DFT results

With PBE, we obtain for Cs₂LiSbBr₆ (Amm2) (+0.75% shear, axes [001] and [100]) an energy relative to the unstrained cell of 0.029 meV/atom and a shear stress of 0.036 GPa.
Calculations on ordered TiGe₀.₅Si₁.₅ (C222) (ε_[001] = +0.75%, uniaxial) with PBE yield an energy relative to the unstrained cell of 0.823 meV/atom and a uniaxial stress, positive in tension of 2.519 GPa.
With PET-OMat-S (machine-learned potential), we obtain for EuBi₂O₄Br (P4/mmm) (-1.2% (001) biaxial strain) an energy relative to the unstrained cell of 3.250 meV/atom and a mean in-plane stress, positive in tension of -2.385 GPa.
Calculations on SnGeSi (Imm2) (ε = +3% along [100], all other strain components zero) with GFN1-xTB (tight binding) yield an energy relative to the unstrained cell of 7.625 meV/atom and a uniaxial stress, positive in tension of 3.000 GPa.